Computed values

- BaLa2Mn2O7 (#139), neutral Ba-on-La antisite (Ba_La), 24-atom simulation cell: AM05+U mean density of states in a window of roughly ±0.4 eV centred on EF 0.091 states/eV per atom, spin polarization near the Fermi level 99.95 %, net μ_spin per cell 15 μB, maximum site-projected spin moment 3.855 μB
- AuAg2In (#123), In-site Hg (Hg_In), 1 of 8 replaced: HSE12s mean density of states in a window of roughly ±0.4 eV centred on EF 0.276 states/eV per atom
- KVHFCl2 (#47): DFT-PBEsol mean density of states in a window of roughly ±0.4 eV centred on EF 0.429 states/eV per atom, spin polarization near the Fermi level 99.99 %, maximum site-projected spin moment 1.385 μB, mixing energy relative to KVF2Cl2 and KVH2Cl2 in the P4/mmm structure -10.74 meV/atom
- ZrNb2N3 (#187), N-site O (O_N) (site 1 of 3), 1 of 24 replaced: hybrid DFT (HSE06) mean density of states in a window of roughly ±0.4 eV centred on EF 0.229 states/eV per atom